[r²SCAN] body-centered cubic V, (110) face, thickness t = 8.4 Å: electron work function = 4.94 eV; vs experiment: V (bcc, Im-3m): work function = 4.3 eV (photoelectric emission)